Simulation summary

- N diffusion along the coincidence interface of Ru(0001) with O-terminated α-quartz SiO2(0001), 13:4 lattice match, 13.9° rotation, strains of -0.9% and -0.9% in SiO₂: r²SCAN (remark: this method missed its lab check; an idealized interface; some host atoms leave their sites in the lowest form) energy of N in the interstitial position above its ground-state configuration there 0.00 eV